formula & space group & functional & remark & ΔE relative to the Immm configuration [meV per atom] \\
\hline
GeSi3O8 & Cmmm & r2SCAN & doubtful: it includes the strain energy of another functional's geometry & -2.810 \\